When a Te–C defect pair (Te_Si–C_Si) in diamond cubic Si [No. 227] (charge +1, spin 1/2, about C3v symmetry, nucleus: Si with 4 Si at 2.34 to 2.41 Å, 3.76 Å from the atom with the most spin, mean of 6 alike) is calculated with r2SCAN on HSE06 geometries (remark: sensitive to the k-mesh; the isotropic part lacks core polarization), the ²⁹Si a_iso is -8.94 MHz and the ²⁹Si dipolar hyperfine coupling T (A∥ = a_iso + 2T) is -1.16 MHz. When the band of the antisymmetric C-H stretch of CH2 bonded to two C (2 modes per cell) at the reacting site after the step O-H* + Ir(MeCp)(chd) → O-Ir(chd)* + MeCpH (chd = 1,3-cyclohexadiene) on alpha-cristobalite SiO2 (101) surface carrying 4.9 × 10¹⁴ single silanols/cm² (slab model with a cell area of 1.6 nm²) is calculated with GGA-PBEsol (remark: not checked against measurements; the product may have lower forms; rough, from few k-points), the infrared intensity per cell, sum of the two in-plane polarizations is 1.1 km/mol. We ran RPBE//rev-vdW-DF2 on cyclo[C(O)CCH2CHCCCH2CH2]* → cyclo[CCCH2CH2CCCH2CH]* + O* on Ir(100) and found that its reaction barrier measured from the adsorbed reactant is 1.36 eV. When H transfer to the surface (SiH2Cl2* → SiHCl2* + H*) on the Si-terminated (112) slab of tetragonal WSi2 with a preadsorbed W layer of 18.5 atoms nm⁻² (periodic surface cell of 1.24 square nanometres) is calculated with r2SCAN+rVV10//rev-vdW-DF2 (remark: the same calculation in rev-vdW-DF2 missed its lab check on clean surfaces' barriers; the layer is metastable; only an estimate, as no saddle converged; a reactant or product has no intact minimum; it binds differently on the clean surface; further bonds break past the saddle), the transition-state destabilization relative to the clean surface, both energies referenced to the gas (positive = less stable) is -4.17 eV. We ran r²SCAN on an O atom (bonded to 3 In and 1 Ga; 3.16 Å from the defect) at interstitial H (charge +1; as a hydroxyl; nearest metals Ga at 2.5 Å, In at 2.5 Å, Ga at 2.7 Å, In at 2.7 Å and Ga at 3.0 Å) in indium gallium oxide (amorphous, 3 In per 1 Ga) (remark: such values missed their lab check; a learned potential made the glass; includes a lasting rearrangement of the glass) and found that its ¹⁷O quadrupolar coupling constant C_Q is -1.82 MHz and its electric field gradient asymmetry parameter is 0.74. When interstitial O near the interface of amorphous Al2O3 on monolayer MoS2 (2.1 Å into the amorphous Al2O3 from interface 1, bonded to 1 Al + 1 O at charge +2, bonded to 2 Al + 1 H at charge -2) is calculated with r2SCAN+rVV10 (remark: one site in one model; the glass itself may hold the carrier; the defect moves or rebonds away from this site; the same calculation in HSE06 missed its lab check), the ε(0/-2) − E_VBM (monolayer MoS2) is 0.71 eV. When an ordered monolayer of the alcohol C12H26O (R-OH → RO* + ½ H2, R = dodecyl) on bare Cu(100) (5.26 molecules per nm², 2 per cell) is calculated with optB88-vdW on rev-vdW-DF2 geometries (remark: not checked against measurements; noisy by about 0.05 eV), the work function of the bare surface is 4.85 eV. When the reaction O-Sn(NMe2)3* + H2O → O-Sn(NMe2)2(OH)* + HNMe2 (co-reactant's ligand exchange; following O-H* + Sn(NMe2)4 → O-Sn(NMe2)3* + HNMe2; the grafted Sn is bonded to one O and one OH of the surface) on hydroxylated wurtzite ZnO(0001) (5.6 bridging OH nm⁻²) (1.08 nm² simulation cell) is calculated with transition-state theory on RPBE//r2SCAN+rVV10 (remark: r2SCAN+rVV10 missed its lab check on barriers; a higher saddle may lie on the way; the barrier may be largely the molecule's release from another site; the polar slab has an unscreened field), the base-10 logarithm of the per-site rate (s⁻¹, per free site) of barrier crossing from the gas at 1 Torr and 200 °C is -2.0, the base-10 logarithm of the per-site rate (s⁻¹, per free site) of barrier crossing from the gas at 1 Torr and 300 °C is -1.3, the base-10 logarithm of the per-site rate (s⁻¹, per free site) of barrier crossing from the gas at 1 Torr and 400 °C is -0.7, the log10 k (s⁻¹) for barrier crossing from the adsorbed state, 100 °C is 1.2, the log10 k (s⁻¹) for barrier crossing from the adsorbed state, 200 °C is 3.9 and the log10 k (s⁻¹) for barrier crossing from the adsorbed state, 300 °C is 5.6. We ran r2SCAN with HSE06 band edges on a substitutional vanadium impurity at the Al site in Ga3AlP4 [No. 215] (atomically ordered alloy) (remark: such peaks were too low in GaN; this method missed its lab check on levels) and found that its emission maximum assuming radiative hole capture by a center of charge -1 is 1.67 eV. We ran ωB97X-D3(BJ) on the first-order saddle point of the gas-phase ligand-exchange reaction VCl4 + SiH3N(CH3)2 -> V(N(CH3)2)Cl3 + SiH3Cl (on the doublet surface) and found that its V-Cl distance (breaking bond) is 2.43 angstrom, its order of the breaking vanadium-chlorine bond from Mayer analysis is 0.59, its Si-N distance (breaking bond) is 1.99 angstrom, its order of the breaking silicon-nitrogen bond from Mayer analysis is 0.61, its length of the forming V–N bond is 1.97 angstrom and its Mayer bond order of the developing vanadium–nitrogen bond is 0.73. We ran PBEsol on HSE06 geometries on a N–La defect pair (N_O–La_Hf) in baddeleyite-type HfO2 (charge -1, spin 1/2, on the O site with 4 Hf at a mean 2.20 Å, about C1 symmetry, nucleus: Hf with 6 O at 2.04 to 2.32 Å and 1 N at 2.17 Å, 2.17 Å from the atom with the most spin) (remark: this charge is never the stable one) and found that its local spin population from Voronoi analysis is -0.002 electrons. We ran r2SCAN+rVV10 on the reaction Zr(CH3COO)2* + F* + CH3COOH(g) → Zr(CH3COO)3* + HF(g) at a top Zr atom (originally bonded to 6 F) on (100)-oriented β-ZrF4 surface (in-plane supercell area: 1.54 nm2) (remark: not checked against measurements) and found that its ΔE_rxn for the ligand-uptake step is -0.31 eV. We ran r²SCAN on W diffusing interstitially in HfB2 [No. 191] and found that its m_W, lowest-energy state is 0 μB, its relaxation volume in the lowest-energy state is 31.8 Å3, its nearest tungsten-boron separation in the lowest-energy state is 1.98 angstrom and its nearest tungsten-hafnium separation in the lowest-energy state is 2.50 angstrom. When the ligand transfer F* + SiBr(CH3)3 → Br* + SiF(CH3)3, which hands Br to a top Ga atom (originally bonded to 3 F and 2 O) on fluorinated (010)-oriented beta-phase Ga2O3, fluorine areal density 11.6×10¹⁴ cm⁻² (in-plane supercell area: 1.37 nm2) is calculated with RPBE//r2SCAN+rVV10 (remark: r2SCAN+rVV10 missed its lab check on barriers; a more strongly bound state lies off this path; the ligand ends on another atom; the surface is metastable, as it has a lower form), the max_(i<j) (Ej − Ei) along the reaction path, including desorption is 0.65 eV. We ran r2SCAN ΔSCF on r2SCAN+rVV10 geometries on a C atom (bonded to H, C and Co, and to 2 Rh of the surface) of intact adsorbed dicobalt hexacarbonyl tert-butylacetylene on clean Rh(111) (surface concentration Γ = 1.01 nm⁻²) (remark: not checked against measurements; partly dissociated, with a bond stretched by over 18%; at best metastable, as a reacted form is lower) and found that its core-level C 1s binding-energy shift (relative to C bonded to H, C and 2 Co in gaseous CCTBA, after adding the adsorbate-free surface's work function) is -1.07 eV, its initial-state part of the C 1s shift (relative to C bonded to H, C and 2 Co in gaseous CCTBA, after adding the adsorbate-free surface's work function) is 1.23 eV and its final-state (screening) part of the C 1s shift (relative to C bonded to H, C and 2 Co in gaseous CCTBA, after adding the adsorbate-free surface's work function) is -2.30 eV. We ran LAK on r2SCAN geometries on an In atom (bonded to 6 O; 3.99 Å from the defect) at an O vacancy with one H 2.1 Å away (charge -1; as H on metal; the missing O was bonded to 1 In and 3 Zn; the metals nearest to the vacant site are Zn at 1.6 Å, Zn at 1.9 Å, In at 2.0 Å, Zn at 2.7 Å and Zn at 3.3 Å) in amorphous mixed oxide of indium, gallium and zinc in the atomic proportions 3:1:1 (remark: such values missed their lab check, which had only other elements; a learned potential made the glass; it may ionize in a larger cell; metals trap two of the electrons, and in HSE06 such forms are almost never as stable as charge +1) and found that its ¹¹⁵In NMR quadrupolar coupling parameter C_Q is 136 MHz. When a Zn atom (bonded to 4 O; 3.21 Å from the defect) at an O vacancy holding two H (charge 0; as two H on metals; the missing O was bonded to 2 In and 2 Zn; nearest metals Zn at 2.1 Å, Zn at 2.1 Å, In at 2.2 Å, In at 2.8 Å and Zn at 3.2 Å) in amorphous In-Zn oxide (In:Zn = 1:5) is calculated with HSE06 on r2SCAN geometries (remark: such values missed their lab check; a learned potential made the glass), the zinc-67 quadrupolar coupling C_Q is 17.2 MHz. We ran ωB97X-D3(BJ) on the transition state of the gas-phase protolysis NbCp(CO)4 + HI → NbI(CO)4 + CpH (singlet reaction channel) and found that its length of the forming H–C bond is 1.27 angstrom and its Mayer bond order of the developing hydrogen–carbon bond is 0.53. We ran TASK on r2SCAN geometries on cubic BN (F-43m) with Sn at 3.12% of the B positions and a dopant density of 2.7 × 10²¹ /cm³ (neutral dopants in a periodic supercell, undoped r2SCAN lattice parameters, without SOC) (remark: not checked against measurements) and found that its calculated undoped host band gap is 5.444 eV. When the gas-phase abstraction Rh(MeCp)(chd) + Cl → Rh(cyclo[CH2CHCHCHCHCH])(MeCp) + HCl (chd: 1,3-cyclohexadiene) is calculated with ωB97M-V//ωB97X-D3(BJ), the Eckart transmission coefficient for the highest-energy transition state at 100 °C is 1, the Eckart transmission coefficient for the highest-energy transition state at 200 °C is 1, the Eckart transmission coefficient for the highest-energy transition state at 300 °C is 1 and the Eckart transmission coefficient for the highest-energy transition state at 400 °C is 1. When the aqueous oxidation of the Si-Ge bond of Si(GeH3)(SiH3)(OH)-GeH3 (a cluster model of SiGe) by peracetic acid (3 further explicit waters, etchant at 1 mol/L, multistep oxidation) is calculated with r2SCAN-D4/SMD//B3LYP-D4 (remark: this method missed its lab check; ωB97M-V's barriers for Ge and SiGe are far above those from measured etch rates), the overall free-energy barrier ΔG‡ (25 °C, largest climb from the reactants or any earlier minimum) is 63.6 kJ mol⁻¹ and the log10 of the pseudo-first-order Eyring rate constant per bond in s⁻¹ at 25 °C and 1 mol/L etchant is 1.6. When an O atom (bonded to 2 In and 2 Zn; 3.04 Å from the defect) at an O vacancy holding one H (charge -1; as H on metal; the missing O was bonded to 3 In and 1 Zn; nearest metals In at 1.7 Å, Zn at 1.7 Å, In at 2.1 Å, In at 2.5 Å and Ga at 3.6 Å) in InGaZnO4 with an amorphous structure is calculated with r²SCAN (remark: not checked against measurements; a learned potential made the glass; it may ionize in a larger cell; metals trap two of the electrons, and in HSE06 such forms are almost never as stable as charge +1; without the cell's charged background, about 0.2 eV higher per unit of positive charge; with the core hole its sign may differ), the initial-state contribution to the O 1s binding energy shift from the average over O atoms in the defect-free film is 0.47 eV and the O 1s binding energy shift in the initial-state approximation, relative to the same atom without the defect is -0.12 eV. When N on O's site in HfZrO4 [Pc] (on the O site with 2 Hf + 2 Zr neighbours at a mean 2.19 Å, net spin 1 μB at charge 0 and 0 μB at charge -1, in a metastable form at charge 0) is calculated with r²SCAN (remark: one charge is never the lowest (negative U); this method missed its lab check), the acceptor ionization energy (0/-1) is 0.86 eV and the (0/-1) thermodynamic transition level below the conduction band edge is 3.60 eV. When a Zn atom (bonded to 4 O; 3.36 Å from the defect) at interstitial H (charge -1; as H on metal; nearest metals Ga at 1.7 Å, Zn at 1.7 Å, Ga at 2.6 Å, Zn at 2.9 Å and Zn at 3.3 Å) in gallium zinc oxide (amorphous, 1 Ga per 2 Zn) is calculated with HSE06 on r2SCAN geometries (remark: such values missed their lab check; a learned potential made the glass; usually not the lowest form at this charge), the zinc-67 quadrupolar coupling C_Q is 15.4 MHz. We ran r2SCAN+rVV10 on the reaction La-O + H2 → La-H + H-O of one molecule with one La-O bond in amorphous La2Si2O7 (at one 2.53 Å bond picked as typical, with the attacked La bonded to 8 O, and the leaving O to 4 La at angles of 93°, 103° and 111° to the bond, at the transition state) (remark: a learned potential made the glass; other bonds change too) and found that its q_Bader(attacked La) is 2.18 e, its Bader effective charge of the departing O atom is -1.34 e, its Bader charge on the attacking H atom of the molecule is -0.60 e and its net atomic charge of the transferred H from Bader analysis is 0.60 e. We ran HSE06 on H_i near the interface of Al0.25Ga0.75As grown pseudomorphically on GaAs(001) (5.6 Å into the Al0.25Ga0.75As from interface 1, bonded to 1 As + 1 Ga at charge +1, bonded to 1 Al at charge -1) (remark: one site in one model; its depth differs with its charge; this method missed its lab check; includes rebonding) and found that its 1D configuration coordinate offset ΔQ, charge states +1/-1 is 8.6 amu^½ Å. When the band of the free S-H stretch of hydrogen-bonded SH2 bonded to Zn (mixed with the S-H stretch of SH bonded to Zn; one mode per cell) on zinc-blende ZnS(110) with 1 ML of H2S (one per surface Zn), one-third dissociated into SH and H (slab model with a cell area of 1.2 nm²) is calculated with GGA-PBEsol, the average length of the stretching bonds is 1.360 angstrom. When one impact of a neutral 50 eV Ar atom on clean Mo(110) (configuration of maximum force on the projectile, approach at 55° from perpendicular, extrapolated incoming path passing two first-layer Mo atoms at 1.28 and 1.59 Å, target temperature 0 K) is calculated with PBEsol on r2SCAN geometries (remark: not checked against measurements; one trajectory, not a mean), the PE vs. resting slab + distant projectile is 11.63 eV. When the reaction Si3H8* + I* -> SiH3SiH2SiH2* + HI* on silicon-terminated NbSi2(10-12) precovered with 5.2 I/nm² (periodic surface cell of 1.53 square nanometres) is calculated with r2SCAN+rVV10//rev-vdW-DF2 (remark: the same calculation in rev-vdW-DF2 missed its lab check on clean surfaces' barriers; an adsorbed state may be short-lived; the barrier may be too high, as the path starts above the reactants' lowest state; the surface itself rearranges), the ETS − EIS, with the reactants adsorbed separately as the initial state is 2.00 eV. We ran harmonic transition-state theory on optB88-vdW//rev-vdW-DF2 on the reaction Al(CH3CH(CH2)CH3)F2* → Al(CH3CH(CH2)CH3)F* + F* on Al-terminated D023-ZrAl3(110) (remark: the same calculation in rev-vdW-DF2 missed its lab check on barriers) and found that its log₁₀ of the forward rate constant kf (s⁻¹) at 200 °C is 8.1, its log₁₀ of the forward rate constant kf (s⁻¹) at 300 °C is 9.0, its log₁₀ of the forward rate constant kf (s⁻¹) at 400 °C is 9.6, its log10 of the reverse rate coefficient in s⁻¹ per surface site at 300 °C, for unit coverages of the reacting species is 11.1 and its log10 of the reaction probability per gas-surface collision at 300 °C is 0.0. When *CCHCHCHCCHCHC + *O → *CCHCHCCCHCHC + *OH on Pt(111) is calculated with harmonic transition-state theory on rev-vdW-DF2 (remark: this method missed its lab check on barriers), the log10 of the forward rate constant in s⁻¹ at 200 °C, per site at unit coverages is 2.6, the log10 of the forward rate constant in s⁻¹ at 300 °C, per site at unit coverages is 4.4, the log10 of the forward rate constant in s⁻¹ at 400 °C, per site at unit coverages is 5.7 and the log10 of the reverse rate coefficient in s⁻¹ per surface site at 300 °C, for unit coverages of the reacting species is 4.2. When Janus monolayer SiGeS2 of SnS type with Si–S in the top sublayer and Ge–S in the bottom sublayer (paraelectric reference structure, own optimized lattice constants) is calculated with LDA (remark: not checked against measurements; the gap closes away from the polar form, so it's sensitive to the k-mesh), the ΔE vs. the polar structure is 93.46 meV per 4-atom cell.